[LDA (VWN)] Tm2O2Te (P-3m1): density of states within about 0.2 eV of the Fermi energy = 5.153 states/eV per atom, spin polarization ratio near the Fermi energy = -96.35 %, largest local magnetic moment (spin contribution) = 1.585 Bohr magnetons
[r2SCAN+SOC] AlY4S3 (No. 139), fixed Y4InS3 cell: density of states within about 0.2 eV of the Fermi energy = 0.254 states/eV per atom
[DFT (LDA)] Hf2VSeS5 (No. 8), under 1 GPa: density of states within about 0.2 eV of the Fermi energy = 0.485 states/eV per atom, spin polarization ratio near the Fermi energy = 93.73 %, largest local magnetic moment (spin contribution) = 0.973 Bohr magnetons
[WC] Sn2Pd4MgSr (No. 166): density of states within about 0.2 eV of the Fermi energy = 0.448 states/eV per atom
[DFT (PBEsol)] PdTe (No. 216): density of states within about 0.2 eV of the Fermi energy = 0.790 states/eV per atom, modulus of rigidity (Hill average) = 2.46 GPa, VRH Young's modulus = 7.31 GPa, energy per atom referenced to the P63/mmc structure = 269.7 meV/atom, Poisson's ratio from the Hill-averaged bulk and shear moduli = 0.485, vL (polycrystal) = 3.374 km/s
[DFT (PBEsol)] SnAu3Sr4 (No. 25): density of states within about 0.2 eV of the Fermi energy = 0.666 states/eV per atom
[PBEsol+SOC] PtCo (No. 51), under 20 GPa: density of states within about 0.2 eV of the Fermi energy = 1.006 states/eV per atom, largest local magnetic moment (spin contribution) = 1.753 Bohr magnetons, maximum absolute site-resolved orbital moment m_orb = 0.071 Bohr magnetons [measured: PtCo (CuAuI type, P4/mmm) at ambient pressure: ordered moment 1.6 μB (for Co, ordered)]
[rSCAN] In2CAt2 (No. 164): density of states within about 0.2 eV of the Fermi energy = 0.311 states/eV per atom
[DFT (r2SCAN)] Bi4As3Se (No. 6): density of states within about 0.2 eV of the Fermi energy = 0.372 states/eV per atom, modulus of rigidity (Hill average) = 12.72 GPa, VRH Young's modulus = 34.34 GPa, Poisson's ratio from the Hill-averaged bulk and shear moduli = 0.349, vL (polycrystal) = 2.573 km/s, shear sound speed (polycrystalline) = 1.238 km/s
[GAM] Cu2RhIrMo4 (No. 123), (001) biaxial strain, ε∥ = -4.5%, ε⊥ = 0: density of states within about 0.2 eV of the Fermi energy = 1.066 states/eV per atom, energy difference ΔE with respect to the unstrained lattice = 108.0 meV/atom, ⟨σ∥⟩ (tension positive) = -29.26 GPa
[TPSS] Ir2Ni2Ge3Si (Pm): density of states within about 0.2 eV of the Fermi energy = 0.256 states/eV per atom
[DFT (r2SCAN)] Al4AgNi (No. 123): density of states within about 0.2 eV of the Fermi energy = 0.347 states/eV per atom
[BEEF-vdW] CuPtZr4 (No. 97), (100) in-plane biaxial strain of -1%: density of states within about 0.2 eV of the Fermi energy = 1.119 states/eV per atom, energy difference ΔE with respect to the unstrained lattice = 1.816 meV/atom, ⟨σ∥⟩ (tension positive) = -1.385 GPa
[DFT (PBEsol)] NbMoW5 (Cm), +3% biaxial strain in the (001) plane, other dimensions held (remark: doubtful: it relaxed to a cell whose proportions differ from the given one's by over 8%): density of states within about 0.2 eV of the Fermi energy = 0.429 states/eV per atom, energy difference ΔE with respect to the unstrained lattice = 54.63 meV/atom, ⟨σ∥⟩ (tension positive) = 17.54 GPa
[DFT (PBEsol)] CuS (No. 186): density of states within about 0.2 eV of the Fermi energy = 0.738 states/eV per atom, mean carrier speed at the Fermi energy = 4.526 10⁵ m/s, energy per atom referenced to the C2/m structure = -50.73 meV/atom
[DFT (PBEsol)] Ga2Fe2RhIrHf2 (No. 115): density of states within about 0.2 eV of the Fermi energy = 0.154 states/eV per atom
[SG4] NbS (No. 187): density of states within about 0.2 eV of the Fermi energy = 0.591 states/eV per atom, mean carrier speed at the Fermi energy = 5.961 10⁵ m/s
[LAK] InMnNb6 (No. 200): density of states within about 0.2 eV of the Fermi energy = 0.595 states/eV per atom
[DFT (PBEsol)] Zn3NbAu4 (P4/mmm): density of states within about 0.2 eV of the Fermi energy = 0.393 states/eV per atom, modulus of rigidity (Hill average) = 43.05 GPa, VRH Young's modulus = 118.3 GPa, elastic stiffness coefficient c11 = 187.5 GPa, elastic stiffness coefficient c12 = 139.9 GPa, elastic stiffness coefficient c13 = 143.2 GPa
[r2SCAN+SOC] Cu3Ag5 (No. 10), (001) biaxial strain, ε∥ = +1.6%, ε⊥ = 0: density of states within about 0.2 eV of the Fermi energy = 0.306 states/eV per atom
[MVS] Al4RuRh2 (No. 160), (0001) in-plane biaxial strain of +2% (remark: doubtful: the average over energy may be far from the value at the Fermi level itself, and can even change the other way): density of states within about 0.2 eV of the Fermi energy = 0.659 states/eV per atom
[DFT (PBEsol)] SrNa4CS (No. 187): density of states within about 0.2 eV of the Fermi energy = 0.234 states/eV per atom
[r2SCAN+rVV10] GaBr2 (No. 164): density of states within about 0.2 eV of the Fermi energy = 0.732 states/eV per atom, mean carrier speed at the Fermi energy = 3.119 10⁵ m/s, modulus of rigidity (Hill average) = 9.12 GPa, VRH Young's modulus = 24.31 GPa, energy per atom referenced to the Cm structure = 221.6 meV/atom, Poisson's ratio from the Hill-averaged bulk and shear moduli = 0.333
[hybrid DFT (HSE06)] PtNiCo2W2Ti2 (No. 65), (001) in-plane biaxial strain of +1%: density of states within about 0.2 eV of the Fermi energy = 0.610 states/eV per atom
[DFT (LDA)] CaLaSe2 (P4/mmm), +1.5% biaxial strain in the (001) plane: density of states within about 0.2 eV of the Fermi energy = 0.304 states/eV per atom, mean carrier speed at the Fermi energy = 8.088 10⁵ m/s, energy difference ΔE with respect to the unstrained lattice = 6.562 meV/atom, ⟨σ∥⟩ (tension positive) = 2.582 GPa
[MS0] Al3Au2IrHf3 (No. 189), under 12 GPa: density of states within about 0.2 eV of the Fermi energy = 0.421 states/eV per atom
[vdW-DF3-opt2] TiNb2SiC4 (No. 156): density of states within about 0.2 eV of the Fermi energy = 0.489 states/eV per atom
[DFT (r2SCAN)] D019 GaFe3 (No. 194) (remark: doubtful: the average over energy may be far from the value at the Fermi level itself, and can even change the other way): density of states within about 0.2 eV of the Fermi energy = 0.501 states/eV per atom
[r2SCAN+rVV10] VRuGa (P63/mmc), on the lattice of VNiGa: density of states within about 0.2 eV of the Fermi energy = 0.563 states/eV per atom
[DFT (PBEsol)] Ga2PtLa (No. 65): density of states within about 0.2 eV of the Fermi energy = 0.562 states/eV per atom
[WC] MnB (Cmcm), +1.6% biaxial strain in the (010) plane: density of states within about 0.2 eV of the Fermi energy = 0.611 states/eV per atom, mean carrier speed at the Fermi energy = 2.598 10⁵ m/s, spin polarization ratio near the Fermi energy = 15.15 %, largest local magnetic moment (spin contribution) = 1.701 Bohr magnetons
[DFT (PBEsol)] NbKSe3 (No. 221): density of states within about 0.2 eV of the Fermi energy = 0.490 states/eV per atom